Computed values

[r²SCAN+rVV10] Ba-substituted polar orthorhombic Hf0.5Zr0.5O2 with Ba on 3.12% of cation sites and 1.56% of the O sites vacant to compensate it, (111) film at +1% biaxial strain, one quasi-random Zr16Hf15BaO63 cell, uniform polarization reversal through the tetragonal structure (remark: not checked against measurements; the reversed state isn't stable): barrier to reach the tetragonal phase = 42.6 meV per formula unit
[HISS] wurtzite gallium nitride (P63mc), (Mg_Ga + Li_Ga) complex, net spin 2 μB at charge -1 and 1 μB at charge -2 (remark: the pair isn't bound at some charges; this method missed its lab check): (1−/2−) charge transition level above the VBM = 1.41 eV, (1−/2−) charge transition level below the CBM = 2.65 eV
[DFT-HSE06] substitutional gallium (Ga_Hf) near the interface in an amorphous HfO2-on-InGa3Zn2O8 stack, both layers amorphous, 1.9 Å into the amorphous HfO2 from interface 1, at a site bonded to 6 O (remark: one site in one model; this method missed its lab check): isotropic 17O hyperfine splitting constant of the atom bearing the most spin density, in the 0 charge state = -47.7 MHz
[harmonic transition-state theory on rev-vdW-DF2] elementary step Si3H8* → SiH3SiH2* + SiH3* over the Si termination of NbSi2(10-12) covered by an additional 13.7 Si atoms per nm², 1.53 nm² cell (remark: this method missed its lab check on clean surfaces' barriers; the layer has a lower arrangement that the search missed): log10(kf/s⁻¹) at 200 °C = 3.1, log10(kf/s⁻¹) at 300 °C = 4.6, log10(kf/s⁻¹) at 400 °C = 5.7, common logarithm of the rate constant of the back reaction in s⁻¹ per site, at 300 °C and unit coverages = -4.3, reactive sticking coefficient at 300 °C (log10) = -6.8